Computed values

Crystal  System  Method  Remark  Eem for electron capture at q = -1 (vertical, if radiative) [eV]  Vertical optical ionization energy, hole to the valence band, initial charge state -1 [eV]
wurtzite gallium nitride  nearest-neighbor Be_Ga–Mg_Ga pair, total magnetization (μB): 1 for q = -1, 0 for q = -2  r2SCAN  the pair isn't bound at some charges; such energies were too low in their lab check  1.53  0.83